Relaxed structures from a DFT study of these cases:
- tris(tert-butoxy)(hydroxy)silane adsorbed on a full inhibitor layer of butanethiol (bound by BuSH → C4H9S* + ½ H2; 5.9 per nm²) on bare Mo(110)
- the reaction [C4H9S]* + Si(OH)(OtBu)3 → OH* + [C4H9S]Si(OtBu)3 (Si(OH)(OtBu)3 = tris(tert-butoxy)(hydroxy)silane) at a full inhibitor layer of butanethiol (bound by BuSH → C4H9S* + ½ H2; 5.9 per nm²) on bare Mo(110)
- the reaction Si(OH)(OtBu)3 → Si(OtBu)3* + OH* (Si(OH)(OtBu)3 = tris(tert-butoxy)(hydroxy)silane) at a full inhibitor layer of butanethiol (bound by BuSH → C4H9S* + ½ H2; 5.9 per nm²) on bare Mo(110)
- the reaction Si(OH)(OtBu)3 → Si(OH)(OtBu)2* + OtBu* (Si(OH)(OtBu)3 = tris(tert-butoxy)(hydroxy)silane) at a full inhibitor layer of butanethiol (bound by BuSH → C4H9S* + ½ H2; 5.9 per nm²) on bare Mo(110)
- tris(tert-butoxy)(hydroxy)silane adsorbed on a full inhibitor layer of butanethiol (bound by BuSH → C4H9S* + ½ H2; 5.9 per nm²), less one molecule per cell, on bare Mo(110)
- the reaction Si(OH)(OtBu)3 → Si(OtBu)3* + OH* (Si(OH)(OtBu)3 = tris(tert-butoxy)(hydroxy)silane) at a full inhibitor layer of butanethiol (bound by BuSH → C4H9S* + ½ H2; 5.9 per nm²), less one molecule per cell, on bare Mo(110)
- the reaction [C4H9S]* + Si(OH)(OtBu)3 → OH* + [C4H9S]Si(OtBu)3 (Si(OH)(OtBu)3 = tris(tert-butoxy)(hydroxy)silane) at a full inhibitor layer of butanethiol (bound by BuSH → C4H9S* + ½ H2; 5.9 per nm²), less one molecule per cell, on bare Mo(110)
- the reaction Si(OH)(OtBu)3 → Si(OH)(OtBu)2* + OtBu* (Si(OH)(OtBu)3 = tris(tert-butoxy)(hydroxy)silane) at a full inhibitor layer of butanethiol (bound by BuSH → C4H9S* + ½ H2; 5.9 per nm²), less one molecule per cell, on bare Mo(110)

They can include metastable forms and reference structures, such as a clean host or a free molecule. Learned potentials proposed many of the starting structures, and made any amorphous part.

A slab (C44H100Mo88O4S8Si), relaxed in r2SCAN+rVV10 with the first 44 atoms held:
245
Lattice="12.9631 0 0 -6.1003 11.8623 0 0 0 32.5" pbc="T T F"
Mo 6.482 0 6
Mo 9.15 0.539 6
Mo 11.819 1.078 6
Mo 1.525 1.618 6
Mo 4.194 2.157 6
Mo 6.863 2.696 6
Mo 9.532 3.235 6
Mo -0.762 3.774 6
Mo 1.906 4.314 6
Mo 4.575 4.853 6
Mo 7.244 5.392 6
Mo -3.05 5.931 6
Mo -0.381 6.47 6
Mo 2.288 7.01 6
Mo 4.957 7.549 6
Mo 7.625 8.088 6
Mo -2.669 8.627 6
Mo 0 9.166 6
Mo 2.669 9.706 6
Mo 5.338 10.245 6
Mo -4.957 10.784 6
Mo -2.288 11.323 6
Mo 0 0 8.223
Mo 2.669 0.539 8.223
Mo 5.338 1.078 8.223
Mo 8.007 1.618 8.223
Mo 10.676 2.157 8.223
Mo 0.381 2.696 8.223
Mo 3.05 3.235 8.223
Mo 5.719 3.774 8.223
Mo 8.388 4.314 8.223
Mo -1.906 4.853 8.223
Mo 0.763 5.392 8.223
Mo 3.431 5.931 8.223
Mo 6.1 6.47 8.223
Mo 8.769 7.01 8.223
Mo -1.525 7.549 8.223
Mo 1.144 8.088 8.223
Mo 3.813 8.627 8.223
Mo 6.482 9.166 8.223
Mo -3.813 9.706 8.223
Mo -1.144 10.245 8.223
Mo 1.525 10.784 8.223
Mo 4.194 11.323 8.223
Mo 9.135 0.538 10.444
Mo 11.787 1.092 10.414
Mo 6.836 2.725 10.434
Mo 7.262 5.373 10.433
Mo 4.966 7.546 10.447
Mo 7.61 8.096 10.435
Mo -2.653 8.615 10.445
Mo 2.648 9.731 10.428
Mo 5.359 10.222 10.432
Mo -4.96 10.777 10.448
Mo -2.306 11.338 10.43
Mo 0.39 11.849 10.437
Mo 1.531 1.597 10.455
Mo 4.18 2.163 10.471
Mo 9.552 3.238 10.48
Mo -0.76 3.765 10.479
Mo 1.899 4.33 10.46
Mo 4.548 4.865 10.451
Mo -3.044 5.93 10.46
Mo -0.391 6.459 10.502
Mo 2.298 7.006 10.452
Mo 0.012 9.169 10.46
Mo 3.827 8.659 12.546
Mo 12.929 0.013 12.572
Mo 5.316 1.067 12.583
Mo 7.974 1.607 12.551
Mo 0.33 2.657 12.584
Mo 3.113 3.259 12.626
Mo 6.147 6.476 12.561
Mo 8.764 6.994 12.585
Mo 1.158 8.072 12.629
Mo -3.787 9.683 12.56
Mo -1.139 10.242 12.586
Mo 4.208 11.28 12.577
Mo 2.623 0.498 12.741
Mo 10.645 2.116 12.65
Mo 5.775 3.779 12.673
Mo 8.382 4.31 12.678
Mo -1.925 4.785 12.748
Mo 0.871 5.439 12.659
Mo 3.434 5.912 12.692
Mo -1.505 7.563 12.68
Mo 6.501 9.169 12.723
Mo 1.517 10.789 12.771
S 9.039 0.437 14.345
S 4.748 7.38 14.326
S 3.892 1.779 14.401
S -0.122 4.116 14.421
S 0.166 9.464 14.443
S -4.966 10.844 14.366
S -2.827 6.473 14.462
S 7.152 3.658 14.705
H 7.313 5.942 15.567
H 4.696 9.826 15.695
H 2.441 4.4 15.883
H -2.446 8.33 15.915
C 7.019 4.981 16.001
C -2.729 7.295 16.127
C 4.565 7.738 16.132
H 6.215 9.073 16.138
H 0.295 11.162 16.112
H 1.169 0.509 16.181
C 8.998 0.627 16.188
C 3.742 1.427 16.211
C 0.377 3.874 16.194
C 0.081 10.093 16.204
C -5.199 11.314 16.156
H 3.735 0.337 16.281
H 10.199 2.402 16.261
H 0.509 2.794 16.302
H 5.96 5.029 16.274
H 3.492 7.68 16.334
H 6.691 11.233 16.325
H 11.115 0.909 16.398
H 8.056 1.142 16.4
C 5.148 9.111 16.394
H 2.769 1.813 16.524
H 1.442 5.718 16.458
H 9.209 7.283 16.508
H -0.969 9.979 16.494
H 5.828 1.73 16.593
C 1.625 4.642 16.577
H -0.765 6.61 16.629
H 2.865 11.476 16.596
C 10.187 1.403 16.715
H 5.083 6.948 16.677
H -0.479 4.178 16.795
H 2.026 9.416 16.808
H -3.345 10.455 16.802
H 8.93 4.553 16.862
C 4.867 2.02 17.033
H 4.83 3.114 16.978
C -1.771 6.601 17.066
C -4.387 10.501 17.14
C 7.879 4.565 17.179
H -2.062 5.547 17.157
C 1 9.406 17.192
H -4.739 9.463 17.152
H 0.719 8.35 17.287
H 7.635 3.528 17.439
H 4.052 5.111 17.842
C 4.974 9.59 17.829
H 5.428 10.583 17.93
C 2.036 4.329 18.015
H 3.909 9.73 18.037
H 2.316 3.273 18.086
C 10.138 1.508 18.238
H 8.023 6.459 18.201
C 7.729 5.426 18.428
H -1.444 8.281 18.377
H 1.907 0.3 18.487
H 4.831 0.463 18.509
C 4.793 1.558 18.486
H 9.24 2.063 18.528
H -1.496 3.204 18.456
C 3.185 5.2 18.504
H 2.895 6.256 18.52
C -1.75 7.232 18.455
C -4.442 11.095 18.546
H 1.357 11.102 18.469
H -0.682 1.644 18.562
H 6.637 8.481 18.609
C 0.932 10.095 18.559
H 10.026 0.504 18.663
H 1.173 4.453 18.679
H 6.67 5.47 18.715
C 11.366 2.183 18.83
H -0.122 10.241 18.826
H 3.823 1.836 18.913
H -2.766 7.242 18.865
H 5.086 7.679 18.869
C 5.583 8.652 18.859
H -5.467 11.04 18.931
H 6.89 1.821 18.965
H 0.201 6.483 19.032
H -2.463 10.475 19.165
C 5.911 2.127 19.346
H 5.885 3.22 19.349
H 9.61 4.793 19.292
C -0.825 6.49 19.41
H 3.501 4.923 19.512
H -1.136 5.449 19.527
H 2.677 9.156 19.474
C -3.496 10.405 19.517
C 8.561 4.887 19.586
H -3.737 9.345 19.623
C 1.621 9.334 19.684
H 1.152 8.361 19.843
H 11.312 2.232 19.92
H 8.215 3.891 19.876
H 5.52 9.069 19.864
H 7.484 7.863 20.247
H 5.837 1.787 20.381
H -0.816 6.948 20.401
H 8.509 5.535 20.462
H -3.554 10.849 20.511
H 5.209 11.407 20.454
H 1.565 9.887 20.624
H 0.518 0.67 20.979
H 5.606 5.841 21.024
H 3.431 7.121 20.962
O 7.795 7.741 21.148
C 4.978 11.336 21.519
H 4.374 10.444 21.689
H 10.496 0.354 21.801
O 7.026 10.125 21.872
C 0.283 0.616 22.043
C 3.341 7.015 22.045
C 5.493 5.738 22.105
H -0.227 1.536 22.334
H 4.958 4.808 22.309
H 2.753 6.121 22.259
Si 6.951 8.558 22.289
H -3.151 9.062 22.31
C 6.269 11.266 22.327
H 2.808 7.886 22.432
O 5.378 8.162 22.352
H 6.489 5.664 22.547
H 1.219 0.544 22.601
H 9.49 6.586 22.625
C 4.721 6.92 22.681
C -3.134 9.195 23.394
H -3.538 10.181 23.629
C -3.427 6.723 23.706
O 7.628 8.191 23.716
H -2.094 9.158 23.727
C 5.977 11.149 23.818
H -2.393 6.597 24.032
H 5.361 10.272 24.024
C -3.942 8.105 24.089
H 11.542 0.172 24.166
H 8.927 5.952 24.183
C 4.619 6.818 24.197
H 6.906 11.06 24.383
H 4.088 5.908 24.484
H 5.614 6.804 24.643
H 4.074 7.677 24.593
C -3.914 8.295 25.599
H -4.312 9.276 25.863
H -2.894 8.218 25.978
H 8.437 7.533 26.083

A slab (C44H100Mo88O4S8Si), relaxed in r2SCAN+rVV10 with the first 44 atoms held:
245
Lattice="12.9631 0 0 -6.1003 11.8623 0 0 0 32.5" pbc="T T F"
Mo 6.482 0 6
Mo 9.15 0.539 6
Mo 11.819 1.078 6
Mo 1.525 1.618 6
Mo 4.194 2.157 6
Mo 6.863 2.696 6
Mo 9.532 3.235 6
Mo -0.762 3.774 6
Mo 1.906 4.314 6
Mo 4.575 4.853 6
Mo 7.244 5.392 6
Mo -3.05 5.931 6
Mo -0.381 6.47 6
Mo 2.288 7.01 6
Mo 4.957 7.549 6
Mo 7.625 8.088 6
Mo -2.669 8.627 6
Mo 0 9.166 6
Mo 2.669 9.706 6
Mo 5.338 10.245 6
Mo -4.957 10.784 6
Mo -2.288 11.323 6
Mo 0 0 8.223
Mo 2.669 0.539 8.223
Mo 5.338 1.078 8.223
Mo 8.007 1.618 8.223
Mo 10.676 2.157 8.223
Mo 0.381 2.696 8.223
Mo 3.05 3.235 8.223
Mo 5.719 3.774 8.223
Mo 8.388 4.314 8.223
Mo -1.906 4.853 8.223
Mo 0.763 5.392 8.223
Mo 3.431 5.931 8.223
Mo 6.1 6.47 8.223
Mo 8.769 7.01 8.223
Mo -1.525 7.549 8.223
Mo 1.144 8.088 8.223
Mo 3.813 8.627 8.223
Mo 6.482 9.166 8.223
Mo -3.813 9.706 8.223
Mo -1.144 10.245 8.223
Mo 1.525 10.784 8.223
Mo 4.194 11.323 8.223
Mo 9.147 0.543 10.446
Mo 11.798 1.095 10.437
Mo 1.547 1.602 10.44
Mo 6.835 2.719 10.436
Mo 1.884 4.346 10.436
Mo 7.261 5.37 10.431
Mo -3.054 5.951 10.438
Mo 2.647 9.724 10.428
Mo 5.356 10.224 10.437
Mo -2.309 11.335 10.427
Mo 0.388 11.843 10.434
Mo 4.184 2.163 10.459
Mo 9.551 3.231 10.478
Mo -0.78 3.766 10.469
Mo 4.55 4.858 10.469
Mo -0.379 6.472 10.477
Mo 2.304 7.002 10.452
Mo 4.971 7.548 10.452
Mo 7.605 8.095 10.452
Mo -2.66 8.615 10.455
Mo 0.009 9.166 10.462
Mo -4.954 10.777 10.467
Mo 7.976 1.593 12.544
Mo 3.819 8.651 12.544
Mo 5.323 1.05 12.568
Mo 0.399 2.695 12.576
Mo 3.057 3.272 12.621
Mo 8.387 4.323 12.631
Mo -1.895 4.836 12.644
Mo 0.844 5.415 12.606
Mo 6.146 6.454 12.567
Mo 8.79 6.977 12.623
Mo 1.144 8.063 12.62
Mo -3.796 9.689 12.579
Mo -1.14 10.237 12.574
Mo 4.221 11.272 12.574
Mo 6.852 11.839 12.564
Mo 5.766 3.759 12.707
Mo 3.437 5.924 12.685
Mo -1.511 7.531 12.702
Mo 1.535 10.799 12.738
Mo 2.64 0.517 12.764
Mo 10.628 2.085 12.76
Mo 6.486 9.144 12.753
S 4.91 7.536 14.337
S 9.16 0.578 14.358
S 3.999 1.971 14.374
S -0.991 3.398 14.371
S 0.21 9.507 14.411
S -4.848 11.003 14.421
S -2.806 6.614 14.6
S 7.215 3.736 14.703
H 7.459 6.014 15.528
H -2.528 8.773 15.67
H 1.388 4.071 15.782
H 0.384 5.498 15.911
H 1.229 0.93 15.983
H 4.223 3.651 16.003
C 7.184 5.064 15.995
H 0.179 11.283 15.969
H 8.949 2.094 16.14
C 4.026 2.583 16.13
C -2.77 7.78 16.057
C 0.184 10.202 16.131
C 9.09 1.011 16.159
C -0.675 3.651 16.173
C 4.72 7.633 16.18
C -4.902 11.711 16.153
H 3.751 8.114 16.334
H 11.212 0.923 16.394
C 0.56 4.509 16.353
H 6.153 5.135 16.356
H -3.796 7.799 16.437
H 5.87 9.421 16.422
H 8.177 0.555 16.547
H 6.03 1.939 16.484
H 3.009 2.463 16.513
H 4.662 6.604 16.542
H 6.81 7.945 16.547
H -0.785 9.915 16.547
H -5.888 11.447 16.546
H -2.825 11.365 16.547
H -0.541 2.657 16.608
H -1.574 4.112 16.592
H 2.279 10.043 16.566
H 9.154 4.654 16.711
H -0.771 7.368 16.711
C 5.852 8.401 16.826
C 10.317 0.623 16.952
C 5.069 1.934 17.011
C 1.322 9.76 17.023
C 8.132 4.664 17.112
C -1.791 7.291 17.107
H 1.327 8.666 17.104
C -3.787 11.237 17.059
H 4.278 11.395 17.063
H 4.811 0.89 17.208
H -3.899 10.165 17.249
H -1.966 6.224 17.294
H 7.911 3.634 17.414
H 3.045 5.084 17.535
H 2.024 6.515 17.595
C 0.944 4.65 17.821
C 2.173 5.523 18.03
H 5.494 3.729 18.081
H 8.303 6.587 18.064
H 2.523 1.196 18.19
H 10.194 2.385 18.171
H 1.123 3.652 18.246
H -1.751 9.12 18.235
C 10.295 1.304 18.321
C 5.211 2.696 18.327
C 8.064 5.556 18.345
C 5.713 8.435 18.346
H 1.148 11.476 18.304
C 2.318 0.137 18.387
H 0.096 5.069 18.373
C -1.897 8.053 18.424
C 1.181 10.387 18.408
H -0.528 1.355 18.645
H 4.765 8.917 18.606
H 6.967 10.177 18.61
H 7.039 5.575 18.731
H 5.648 7.412 18.732
H 1.316 0.105 18.827
H 7.216 2.009 18.767
H 4.235 2.742 18.833
H -2.916 7.957 18.815
H 7.813 8.651 18.842
H 0.212 10.096 18.829
H 9.397 0.988 18.866
C 6.866 9.168 19.015
H 3.257 10.362 19.026
H -1.78 11.388 18.961
H 10.04 5.061 19.097
H 2.404 5.639 19.092
H 0.122 7.61 19.097
C 11.531 1.021 19.161
C 6.246 2.095 19.264
C 9.003 5.084 19.447
C 2.288 9.998 19.374
C -2.781 11.455 19.395
H 5.539 11.813 19.36
C -0.904 7.575 19.475
H 2.357 8.912 19.477
H 5.946 1.097 19.59
H 4.834 4.696 19.712
H -3.064 10.452 19.722
H 8.743 4.071 19.765
H -1.11 6.544 19.769
H 11.489 1.538 20.122
H 6.725 9.251 20.094
H 6.372 2.712 20.154
H 3.384 0.231 20.279
H 8.958 5.733 20.325
H 0.334 4.3 20.449
H -0.948 8.191 20.377
H 2.113 10.418 20.368
O 5.109 5.116 20.532
H 1.645 2.179 20.623
H 3.837 7.328 20.872
O 2.763 4.421 21.396
C 0.399 4.439 21.527
H 6.259 7.191 21.575
C 1.691 2.298 21.708
H 0.413 5.51 21.738
H 3.554 8.773 21.849
H 7.425 3.564 21.876
Si 4.304 4.623 21.869
C 3.564 7.682 21.868
H -0.49 4.005 21.989
H 6.501 1.214 22.057
H 0.839 1.773 22.148
H 2.613 1.844 22.073
C 1.658 3.778 22.069
H 2.556 7.331 22.099
O 4.824 3.204 22.466
C 5.978 7.612 22.543
H 6.049 8.7 22.486
C 7.167 3.717 22.925
C 4.56 7.192 22.911
O 4.532 5.751 23.014
C 6.221 1.402 23.094
H 6.975 4.779 23.083
H 5.326 0.821 23.321
C 5.951 2.884 23.312
H 6.684 7.261 23.298
H 8.026 3.43 23.535
C 1.756 3.981 23.576
H 7.031 1.062 23.742
H 1.775 5.045 23.818
H 2.66 3.519 23.975
H 0.894 3.528 24.07
C 4.184 7.706 24.293
H 4.217 8.797 24.319
H 3.175 7.382 24.555
C 5.552 3.149 24.76
H 5.293 4.199 24.894
H 4.691 2.536 25.031
H 4.876 7.316 25.04
H 6.375 2.9 25.432
